Computed values

Within ωB97X-D3(BJ), an intermediate of the gas-phase ligand exchange ScCp2Cl + BH3 → ScHCp2 + BH2Cl (total spin 0, having both the existing and the new bonds) is found to have a r_B–Cl (bond formed during the reaction) of 1.96 angstrom and a boron-chlorine bond order from Mayer analysis for the bond that the reaction forms of 0.69. the entrance-channel complex of the gas-phase PtCl2(CO)2 + BH3 → PtHCl(CO)2 + BH2Cl exchange reaction (spin singlet) was studied in ωB97X-D3(BJ), where its r_B–Cl (bond formed during the reaction) equals 2.09 angstrom and its boron-chlorine bond order from Mayer analysis for the bond that the reaction forms equals 0.56. gaseous BCl(NMe3) (name: chloro(trimethylamine)boron) was studied in ωB97X-D3(BJ), where its internuclear separation R(B–Cl) equals 1.823 angstrom, its internuclear separation R(B–N) equals 1.719 angstrom and its angle Cl-B-N equals 103 deg. gaseous BCl(OiPr)⁺ (singlet, cation of: chloro(isopropoxo)boron) was studied in ωB97X-D3(BJ), where its internuclear separation R(B–Cl) equals 1.641 angstrom, its internuclear separation R(B–O) equals 1.222 angstrom and its angle Cl-B-O equals 178 deg. Within ωB97X-D3(BJ), the first-order saddle point on the gas-phase ligand-exchange pathway from BCl3 + Si2H6 to BHCl2 + SiH3SiH2Cl (reaction path with spin multiplicity 1) is found to have a distance between the B and Cl atoms of the bond being broken of 1.95 angstrom, a B-Cl Mayer bond order (breaking bond) of 0.80, a distance between the Si and H atoms of the bond being broken of 1.85 angstrom, a Si-H Mayer bond order (breaking bond) of 0.32, a forming B–H bond length of 1.25 angstrom and a Mayer's bond order for the nascent boron-hydrogen bond of 0.64. Within ωB97X-D3(BJ), the entrance-channel complex of the gas-phase RhCl(CO)2 + BH3 → RhH(CO)2 + BH2Cl exchange reaction (spin singlet) is found to have a r_B–Cl (bond formed during the reaction) of 4.08 angstrom and a boron-chlorine bond order from Mayer analysis for the bond that the reaction forms of 0.07. Within ωB97X-D3(BJ), the first-order saddle point on the gas-phase ligand-exchange pathway from GeCl4 + BH3 to GeHCl3 + BH2Cl (reaction path with spin multiplicity 1) is found to have a forming B–Cl bond length of 1.95 angstrom and a Mayer's bond order for the nascent boron-chlorine bond of 0.78. Within ωB97X-D3(BJ), the reactant complex of the gas-phase ligand exchange SiCl(CH3)3 + BH3 → SiH(CH3)3 + BH2Cl (singlet) is found to have a r_B–Cl (bond formed during the reaction) of 2.23 angstrom and a boron-chlorine bond order from Mayer analysis for the bond that the reaction forms of 0.42. Within ωB97X-D3(BJ), the insertion BCl3(g) + SiCl2(g) → BCl2SiCl3(g) is found to have a R_B–Cl (reacting bond in reactant 1) of 1.74 angstrom, a Mayer bond order (MBO) of the reactive B–Cl bond in the first reactant of 1.33 and a Hirshfeld atomic charge on boron in reactant 1 of 0.16 e. Within ωB97X-D3(BJ), the entrance-channel complex of the gas-phase IrCl3 + BH3 → IrHCl2 + BH2Cl exchange reaction (on the triplet surface) is found to have a r_B–Cl (bond formed during the reaction) of 3.07 angstrom and a boron-chlorine bond order from Mayer analysis for the bond that the reaction forms of 0.06. gaseous BCl3(AsH3) was studied in PBE0-D3(BJ), where its B-Cl bond length (central atom to ligand) equals 1.813 angstrom, its B-As bond length (central atom to ligand) equals 2.153 angstrom, its IAO atomic charge at the B center equals -0.03 e and its atoms-in-molecules (AIM) charge of the central B atom equals 1.84 e. Within ωB97X-D3(BJ), an intermediate minimum on the potential energy surface for the gas-phase ligand exchange TaCl5 + BH3 → TaHCl4 + BH2Cl (total spin 0, having both the existing and the new bonds) is found to have a r_B–Cl (bond formed during the reaction) of 1.95 angstrom and a boron-chlorine bond order from Mayer analysis for the bond that the reaction forms of 0.73.